DFT results

We ran vdW-DF3-opt1 on Hg₂Mg₂SSe₃ (P3m1) and found that its ΔEf is -0.73 eV per atom.
We ran LDA on GaAl₂CuLa (I4mm) and found that its ΔEf is -0.58 eV per atom.
We ran HSE on InFe (P6/mmm) and found that its ΔEf is 0.05 eV per atom.
We ran MS2 on NbTaBaF₆ (P312) (remark: doubtful: it includes the strain energy of another functional's geometry) and found that its ΔEf is -2.62 eV per atom.
We ran SevenNet-l3i5 (machine-learned potential) on Ti2N2O (C2/m) and found that its ΔEf is -1.90 eV per atom.
When GaAl₃As₂BiSb (Cm) is calculated with r²SCAN, the ΔEf is -0.31 eV per atom.
When Zn₂Rb₂OSeS (Cm) is calculated with r²SCAN, the ΔEf is -1.32 eV per atom.
We ran r²SCAN+SOC on HgAg₂SiS₂Te₂ (Fmm2) and found that its ΔEf is -0.26 eV per atom.
When Zr₂CuSb₃ (P4̄m2) is calculated with GGA-PBEsol, the ΔEf is -0.52 eV per atom.
We ran GGA-PBEsol on Cd3ZnSe4 (P-4m2) and found that its ΔEf is -0.57 eV per atom.
When B2 RuV (Pm3̄m) is calculated with rSCAN, the ΔEf is -0.28 eV per atom.
When ZnRuHf₂ (Fm3̄m) is calculated with RPA@r²SCAN, the ΔEf is -0.38 eV per atom.
We ran HSE on CuIr₂Mo (P4/mmm) and found that its ΔEf is -0.09 eV per atom.
We ran PET-OMat-S (machine-learned potential) on Y2AlSi3 (Imm2) and found that its ΔEf is -0.57 eV per atom.
When NaScBi2O6 (R3) is calculated with HSE, the ΔEf is -1.77 eV per atom.
When TlHgCuTe₃ (Cm) is calculated with vdW-DF-cx, the ΔEf is -0.03 eV per atom.
We ran LDA on HfSe2 (P21/c) and found that its ΔEf is -1.24 eV per atom.
We ran HSE on NiMo₃Ta₂ (R3̄m) and found that its ΔEf is 0.04 eV per atom.
When ZnAg₂SiSTe₃ (Cm) is calculated with r²SCAN, the ΔEf is -0.28 eV per atom.
When SnZnSeO₆ (P312) is calculated with r²SCAN, the ΔEf is -1.13 eV per atom.
When V₂HfC₂ (R3̄m) is calculated with TPSS, the ΔEf is -0.66 eV per atom.
We ran LDA on SnPbSSe (Cm) and found that its ΔEf is -0.49 eV per atom.
We ran LDA on Ga₃In₃PAs₅ (Pmm2) (remark: doubtful: it includes the strain energy of another functional's geometry) and found that its ΔEf is -0.24 eV per atom.
When Sb₂O₂S (P2₁/m) is calculated with SCAN+rVV10, the ΔEf is -0.97 eV per atom.
We ran r²SCAN+D3(BJ) on Sc₂LaF₃At₆ (Cm) and found that its ΔEf is -2.37 eV per atom.
When SnZrPb2O7 (C2) is calculated with LAK (remark: doubtful: it includes the strain energy of another functional's geometry), the ΔEf is -1.77 eV per atom.
When RuMo₂W₃ (P4/mmm) is calculated with r²SCAN, the ΔEf is 0.12 eV per atom.
When Cd₄S₃Te (Pm) is calculated with HSE, the ΔEf is -0.71 eV per atom.
When TiAl₂SrO₆ (R3̄) is calculated with vdW-DF-C09 (remark: doubtful: it includes the strain energy of another functional's geometry), the ΔEf is -3.40 eV per atom.
We ran r²SCAN on AlAuSe₂ (R3̄m) and found that its ΔEf is -0.63 eV per atom.
We ran GGA-PBEsol on Sn₉C (R3m) and found that its ΔEf is 0.38 eV per atom.
We ran WC on RbKCa2P2 (P4mm) (remark: doubtful: it includes the strain energy of another functional's geometry) and found that its ΔEf is -0.81 eV per atom.